formula, space group, case, functional, remark, result
In2AlAs3, C2221, -, PBEsol, without LO-TO splitting, highest Γ-point phonon frequency 344 cm⁻¹
cadmium zinc telluride Cd5ZnTe6, P3m1, -, BEEF-vdW, -, atomic volume 36.1 Å³/atom
Rb3SeO4F, P-43m, -, WC, -, formation energy from the elements -1.69 eV atom⁻¹
Ti2WS2Se4, Cm, -, r2SCAN+D3(BJ), -, theoretical density 5.975 g/cm3; mean nearest-neighbour (NN) spacing 2.475 angstrom; a 15.76 angstrom; lattice parameter b 3.349 angstrom; cell length c 7.354 angstrom; angle between the a and c axes of the conventional cell 109.2 degrees
Ga2Al2N3As, Cmm2, on the lattice of Ga2Al2N3P, r2SCAN, -, mean nearest-neighbour (NN) spacing 1.991 angstrom; average of the 4 shortest interatomic distances from the As site 2.242 angstrom
yttrium rhenium gallium carbide YRe2Ga2C, P4/mmm, using the YMn2Ga2C cell parameters, PBEsol+SOC, -, "near-Fermi-level density of states (DOS, window half-width ≈ 0.2 eV) 0.446 states/eV per atom"
Al7PSb6, I-4m2, -, PBEsol, without LO-TO splitting, highest Γ-point phonon frequency 371 cm⁻¹
1T-PtS2, -, sheared by +2.25% between the [1-100] and [0001] axes, rev-vdW-DF2, -, strain energy per atom 0.862 meV per atom; shearing stress 0.647 GPa
Ta-Mn-Ir compound TaMnIr2, I-4m2, -, PBEsol, not the ground state, polycrystalline P-wave velocity 4.957 km s⁻¹; shear sound speed (polycrystalline) 2.690 km s⁻¹; elastic Debye temperature θD 368.7 K
CaMgAsCl, R-3m, -, PBEsol+D3(BJ), doubtful: it relaxed to a cell whose proportions differ from the given one's by over 8%; without LO-TO splitting, highest Γ-point phonon frequency 304 cm⁻¹
GaAlIn2P2Sb2, Cm, -, HSE06, -, lowest ω_opt(Γ) (< 0 if imaginary) 46.12 cm⁻¹
magnesium cadmium zinc sulfide MgCdZnS3, Cm, -, DD-r2SCANH, -, computed min. direct gap 3.850 eV
ScSi2, Cmcm, on the lattice of ScGe2, PET-OMAD-S (machine-learned potential), -, lowest ω_opt(Γ) (< 0 if imaginary) 113.8 cm⁻¹
Cd7SeTe6, R3m, -, r2SCAN, -, mh* (harmonic average over directions) 0.224 m_0
rubidium yttrium sulfide RbYS2, R-3m, -, PBEsol, -, lowest ω_opt(Γ) (< 0 if imaginary) 78.34 cm⁻¹; lattice thermal conductivity (κxx + κyy + κzz)/3 at room temperature 4.226 W m-1 K-1; phonon thermal conductivity perpendicular to the c-axis at room temperature 4.798 W m-1 K-1; phonon thermal conductivity along the c-axis at room temperature 3.081 W m-1 K-1; directionally averaged lattice thermal conductivity at room temperature without isotope scattering 4.267 W m-1 K-1
mercury magnesium sulfide Hg4MgS5, R3m, -, PBEsol, without LO-TO splitting, highest Γ-point phonon frequency 346 cm⁻¹
lithium titanium fluoride Li2TiF6, P-31m, -, RPA@r2SCAN, -, formation energy from the elements -3.36 eV atom⁻¹
calcium zirconium manganese oxide Ca2ZrMnO6, Fm-3m, using the Sr2ZrMnO6 cell parameters, DD-PBE0, -, largest on-site spin moment 2.820 μ_B
Nb-Cu-Al compound NbCuAl, P4/nmm, -, r2SCAN, -, computed energy band gap 0.00 eV
Ag2K6IBr3, C2, -, r2SCAN+D4, -, atomic volume 38.7 Å³/atom
Al2AsSb, P3m1, -, r2SCAN+rVV10, -, conduction-band effective mass 0.13 m_0
strontium manganese copper oxide Sr4MnCuO6, C2/m, -, r2SCAN, -, formation energy from the elements -2.49 eV atom⁻¹
Zr-Pt-Pd compound Zr2PtPd, Amm2, -, vdW-DF2, -, computed energy band gap 0.00 eV
indium telluride InTe, Cm, -, MACE-MPA-0+D3(BJ) (machine-learned potential), -, highest zone-center phonon frequency of the computed cell 196.0 cm⁻¹
Rh4Ti2SiGe, Cmmm, (001) in-plane biaxial strain of -0.75%, HSE06, without LO-TO splitting, highest Γ-point phonon frequency 369 cm⁻¹
strontium vanadium fluoride SrVF6, R-3m, (11-20) in-plane biaxial strain of -1%, PBEsol+U, -, net magnetic moment μ 0.12 Bohr magnetons per atom
NiCo2Si3P6, C2, under an applied pressure of 8 GPa, BEEF-vdW, -, "near-Fermi-level density of states (DOS, window half-width ≈ 0.4 eV) 0.470 states/eV per atom"
Lu-Pd-Cu-Sn compound LuPdCuSn, F-43m, using the ScPdCuSn cell parameters, TM, -, "near-Fermi-level density of states (DOS, window half-width ≈ 0.2 eV) 0.311 states/eV per atom; average Fermi velocity 6.209 10⁵ m/s"
Ru4NiPdAl4, Amm2, -1% uniaxial strain along [001], PBEsol, without LO-TO splitting, highest Γ-point phonon frequency 370 cm⁻¹
Sn-Cu compound SnCu, P6/mmm, -, WC, doubtful: it includes the strain energy of another functional's geometry, energy relative to the P63/mmc phase 105.9 meV per atom
In2TeS, Pmn21, "+2% [001] uniaxial strain, lateral dimensions fixed", PBEsol, doubtful: it relaxed to a cell whose proportions differ from the given one's by over 8%, "strain energy per atom 3.583 meV per atom; uniaxial stress (+ tensile, − compressive) 2.000 GPa"
Al2In4NSbAs4, Pm, -, HSE06, -, atomic volume 25.0 Å³/atom